Formula  Case  Theory  Remark  Result
bond scission in SiI4* yielding SiI3* + I* on Si-terminated TiSi(210) (axes chosen so that b < c < a)  -  harmonic transition-state theory on r2SCAN+rVV10//rev-vdW-DF2  the same calculation in rev-vdW-DF2 missed its lab check on barriers; an adsorbate has partly split; it probably has a faster way to split  log10(k1/s⁻¹), forward step, T = 200 °C 11.5; log10(k1/s⁻¹), forward step, T = 300 °C 11.6; log10(k1/s⁻¹), forward step, T = 400 °C 11.7; log10 of the reverse reaction rate per site in s⁻¹ at unit coverages and 300 °C 9.0
surface reaction CHC* → C2* + H* on the Si-terminated IrSi(011) surface (axes b < a < c)  -  harmonic transition-state theory on rev-vdW-DF2  this method missed its lab check on barriers  log10(k1/s⁻¹), forward step, T = 200 °C -5.3; log10(k1/s⁻¹), forward step, T = 300 °C -2.0; log10(k1/s⁻¹), forward step, T = 400 °C 0.4; log10 of the reverse reaction rate per site in s⁻¹ at unit coverages and 300 °C 3.5
the reaction CH3CH(CH3)CH3* → CH3C(CH3)CH3* + H* on Ru(10-11)  -  harmonic transition-state theory on RPBE//rev-vdW-DF2  the reactant is unbound in this method, so this means little  log10(k1/s⁻¹), forward step, T = 200 °C 2.5; log10(k1/s⁻¹), forward step, T = 300 °C 4.2; log10(k1/s⁻¹), forward step, T = 400 °C 5.4
reaction Mo((CH3)3CN)2(N(CH3)2)2* → Mo((CH3)3CN)2(CH3NCH2)(N(CH3)2)* + H* on Mo(110) precovered with 4.6 H per nm²  slab cell with a surface area of 1.75 nm²  harmonic transition-state theory on rev-vdW-DF2  this method missed its lab check on clean surfaces' barriers; may be too fast, as any rise to the separated fragments isn't counted  log10(k1/s⁻¹), forward step, T = 200 °C 10.4; log10(k1/s⁻¹), forward step, T = 300 °C 10.9; log10(k1/s⁻¹), forward step, T = 400 °C 11.2; log10 of the reactive sticking coefficient at 300 °C, neglecting site blocking by the layer 0.0
elementary step NH3* → NH2* + H* on N-covered Rh(111) with 6.0 preadsorbed N atoms per nm²  slab cell with a surface area of 1.01 nm²  harmonic transition-state theory on optB88-vdW//rev-vdW-DF2  the same calculation in rev-vdW-DF2 missed its lab check on clean surfaces' barriers; the layer has a lower arrangement that the search missed  log10(k1/s⁻¹), forward step, T = 200 °C -4.0; log10(k1/s⁻¹), forward step, T = 300 °C -1.0; log10(k1/s⁻¹), forward step, T = 400 °C 1.2; log10 of the reactive sticking coefficient at 300 °C, neglecting site blocking by the layer -5.4
CH2C(O)CHO* dissociation to CH2C(O)CO* + H* at the (111) surface of copper  -  harmonic transition-state theory on RPBE//rev-vdW-DF2  -  log10(k1/s⁻¹), forward step, T = 200 °C 3.7; log10(k1/s⁻¹), forward step, T = 300 °C 5.3; log10(k1/s⁻¹), forward step, T = 400 °C 6.5; log10 of the reverse reaction rate per site in s⁻¹ at unit coverages and 300 °C 9.4
the reaction CNH2* → NH2* + C* on Si-terminated PtSi(011) (axes b < a < c)  -  harmonic transition-state theory on r2SCAN+rVV10//rev-vdW-DF2  the same calculation in rev-vdW-DF2 missed its lab check on barriers; the surface itself rearranges; a much lower path may exist  log10(k1/s⁻¹), forward step, T = 200 °C -6.0; log10(k1/s⁻¹), forward step, T = 300 °C -2.8; log10(k1/s⁻¹), forward step, T = 400 °C -0.5; log10 of the reverse reaction rate per site in s⁻¹ at unit coverages and 300 °C -3.6
the reaction CCCCC* → CCCC* + C* on Al/Rh-terminated RhAl(110)  -  harmonic transition-state theory on RPBE//rev-vdW-DF2  -  log10(k1/s⁻¹), forward step, T = 200 °C -12.6; log10(k1/s⁻¹), forward step, T = 300 °C -8.2; log10(k1/s⁻¹), forward step, T = 400 °C -5.2; log10 of the reverse reaction rate per site in s⁻¹ at unit coverages and 300 °C 2.5
decomposition of adsorbed Ni(CH3)Cl to adsorbed NiCl and adsorbed CH3 on Al/Ni-terminated NiAl(110)  -  harmonic transition-state theory on optB88-vdW//rev-vdW-DF2  the same calculation in rev-vdW-DF2 missed its lab check on barriers  log10(k1/s⁻¹), forward step, T = 200 °C 6.0; log10(k1/s⁻¹), forward step, T = 300 °C 7.1; log10(k1/s⁻¹), forward step, T = 400 °C 7.9; log10 of the reverse reaction rate per site in s⁻¹ at unit coverages and 300 °C 11.1
cyclo[C(CHCH)CHCHCHCH]* → cyclo[C(CHC)CHCHCHCH]* + H* on Ni(111)  -  harmonic transition-state theory on optB88-vdW//rev-vdW-DF2  the same calculation in rev-vdW-DF2 missed its lab check on barriers  log10(k1/s⁻¹), forward step, T = 200 °C 7.7; log10(k1/s⁻¹), forward step, T = 300 °C 8.7; log10(k1/s⁻¹), forward step, T = 400 °C 9.4; log10 of the reverse reaction rate per site in s⁻¹ at unit coverages and 300 °C 8.0
elementary step Ta(NH)I* → Ta(NH)* + I* on the N-terminated (10-11) surface of ε-phase TaN  -  harmonic transition-state theory on rev-vdW-DF2  this method missed its lab check on barriers  log10(k1/s⁻¹), forward step, T = 200 °C 9.9; log10(k1/s⁻¹), forward step, T = 300 °C 10.4; log10(k1/s⁻¹), forward step, T = 400 °C 10.7; log10 of the reverse reaction rate per site in s⁻¹ at unit coverages and 300 °C 10.5
decomposition of surface-bound C2H4 to 2 surface-bound CH2 fragments on silicon/titanium-terminated Ti5Si3(0001)  -  harmonic transition-state theory on optB88-vdW//rev-vdW-DF2  the same calculation in rev-vdW-DF2 missed its lab check on barriers; the program warned about an electronic state  log10(k1/s⁻¹), forward step, T = 200 °C 0.8; log10(k1/s⁻¹), forward step, T = 300 °C 3.1; log10(k1/s⁻¹), forward step, T = 400 °C 4.6; log10 of the reaction probability per incident gas molecule at 300 °C 0.0
the reaction C2H5* → CH3* + CH2* on Al-terminated γ-TiAl(110)  -  harmonic transition-state theory on r2SCAN+rVV10//rev-vdW-DF2  the same calculation in rev-vdW-DF2 missed its lab check on barriers; the slab's lower magnetic state isn't used  log10(k1/s⁻¹), forward step, T = 200 °C 1.0; log10(k1/s⁻¹), forward step, T = 300 °C 3.0; log10(k1/s⁻¹), forward step, T = 400 °C 4.4
H2O* + O* → 2 OH* on the Co(0001) surface  -  harmonic transition-state theory on optB88-vdW//rev-vdW-DF2  the same calculation in rev-vdW-DF2 missed its lab check on barriers; a lower minimum lies just before the saddle  log₁₀(k1/s⁻¹), forward step, per site with θ = 1 for each adsorbed reactant, T = 200 °C 10.0; log₁₀(k1/s⁻¹), forward step, per site with θ = 1 for each adsorbed reactant, T = 300 °C 10.4; log₁₀(k1/s⁻¹), forward step, per site with θ = 1 for each adsorbed reactant, T = 400 °C 10.6
CH2C(CH)N* → CH2CN* + CH* on Si-terminated TaSi2(10-12)  -  harmonic transition-state theory on r2SCAN+rVV10//rev-vdW-DF2  the same calculation in rev-vdW-DF2 missed its lab check on barriers  log10(k1/s⁻¹), forward step, T = 200 °C 6.0; log10(k1/s⁻¹), forward step, T = 300 °C 7.3; log10(k1/s⁻¹), forward step, T = 400 °C 8.2; log10 of the reverse reaction rate per site in s⁻¹ at unit coverages and 300 °C 9.0
Ti(NH)F3*-to-Ti(HF)NF2* step over the N/Ti-terminated TiN(100) facet  -  harmonic transition-state theory on r2SCAN+rVV10//rev-vdW-DF2  the same calculation in rev-vdW-DF2 missed its lab check on barriers  log10(k1/s⁻¹), forward step, T = 200 °C -14.3; log10(k1/s⁻¹), forward step, T = 300 °C -9.4; log10(k1/s⁻¹), forward step, T = 400 °C -5.9